{"compound": "Sc4Rh2Ga", "space_group": "R-3m", "system": "(0001) surface, 14.5 Å film", "method": "HSE06", "density of states within about 0.2 eV of the Fermi level [states/eV per atom]": 0.396}